First-principles data

tetragonal RbLiU2Se5 (space group I4/mcm)
functional: HSE06
calculated band gap: 1.08 eV

orthorhombic K3AgH4 (space group Imm2)
functional: HSE06
calculated band gap: 3.03 eV